DFT results

Compound; Space group; Case; Theory; Volume per atom [A^3/atom]
tetragonal Ru3Ag2Cu2; I4mm; -; r2SCAN; 14.1
trigonal Sr5PbS6; P-31m; -; GAM; 28.7
tetragonal V4Mn5; I4/mmm; -; PET-OMat-S (machine-learned potential); 11.8
monoclinic Ti3Se4; C2/m; at 2 GPa; MACE-MPA-0 (machine-learned potential); 19.4
tetragonal Ga2AlAs3; I-4m2; -1.2% biaxial strain in the (001) plane; PBEsol; 22.5
monoclinic CdSn5Te6; C2/m; -; BEEF-vdW; 33.3
monoclinic RbAuH2S2; Pm; -; r2SCAN; 22.0
tetragonal Mn4Fe3Ni; I4/mmm; -; MEAM (force field); 11.9
GeSi4C; Imm2; +2.4% uniaxial strain along [010]; PET-OMat-S (machine-learned potential); 17.4
orthorhombic Mn2Ni4PtPd; Pmmm; +0.75% biaxial strain in the (001) plane; r2SCAN; 12.6
trigonal Ir3Ni2Cu; P3m1; -; PBEsol; 12.7
tetragonal CsRb2ReO4; I-42m; -; r2SCAN; 21.9